Calculated properties

A gallium substitutional on tin in TaFe2Sn (Fm-3m) (1 out of 8) was studied in MS0 (remark: not the ground state), where its density of electronic states g(E) within roughly 0.4 eV on either side of the Fermi level equals 0.847 states/eV per atom, its spin polarization P close to the Fermi level equals -24.13 %, its M_tot per cell equals 19.84 Bohr magnetons and its maximum local spin moment equals 1.627 Bohr magnetons.